Simulation summary

Within r2SCAN+rVV10, a full inhibitor layer of benzotriazole (bound by benzotriazole + OH* → C6H4N3* + H2O) on SiOCH, modeled as methylated amorphous SiO2 with 2.8 Si-CH3 and 1.4 OH per nm² (1.45 nm² cell, 0.7 molecules per nm²) (remark: another form might fill its gaps; one patch of a glass that a learned potential made; the full layer is unfavourable at 200 °C and 100 Pa; the slab may have a lower form; this layer may not form) is found to have a mean length of the N-Si bonds to the surface of 1.77 Å, a mean Bader charge of a molecule's largest adsorbed fragment of -0.83 e and a change in the cell's dipole moment from the uninhibited surface (positive if its positive end points outward) of 0.05 e Å.